Computed values

With optB88-vdW//rev-vdW-DF2, we obtain for the reaction Cu(dmap)2* → Cu(dmap)* + dmap* on Al-terminated θ-CuAl2(001) precovered with 2.7 CH3CH(CH2)CH3 per nm² (1.83 nm² cell, dmap: 1-dimethylamino-2-propoxide) (remark: the same calculation in rev-vdW-DF2 missed its lab check on clean surfaces' barriers; the surface itself rearranges; the layer rearranges into a higher form than its reference, and a lower one may exist; the search may have missed a lower arrangement of the layer) an intrinsic activation energy of the surface step, from the adsorbed reactant of 0.02 eV.